r2SCAN meta-GGA run on Ce2RuN4 in I4/mmm finished: cell volume per atom = 13.7 Å³ per atom